Formula & Case & Functional & Si-O distance at the transition state (a bond that the reaction forms) [Å] & O-H distance at the transition state (a bond that the reaction forms) [Å] & O-H distance at the transition state (a bond that the reaction breaks) [Å] & Si-O distance at the transition state (a bond that the reaction breaks) [Å] & Lower bound on the transition state's imaginary frequency [cm-1] \\
\hline
α-cristobalite SiO$_{2}$(101) at 4.9 Si-H groups/nm² & etch step (*O)3SiH + H2O(g) → (*O)2SiH(OH) + *OH (H2O breaking the Si-O back bond), 1.63 nm² supercell & r²SCAN+rVV10 & 1.83 & 1.13 & 1.30 & 1.86 & 783 \\